DFT results

PBE gives MgCoF4 [Cmmm] a net magnetic moment of 0.50 μB/atom.
PBE predicts that PbCrO$_3$ [Pm$\bar{3}$m] (at the lattice parameters of PbVO$_3$) has a net magnetic moment of 0.40 μB/atom.
r²SCAN gives TaNbO$_4$ [Pmmm] (+1.2% strain applied along the [010] axis) a longest distance from Ta to its first shell of neighbours of 2.092 Å and a mean transverse strain of -0.259 %.
SevenNet-0 (machine-learned potential) predicts that InAl$_4$BN$_6$ [P3m1] has a volume of 10.7 Å³/atom.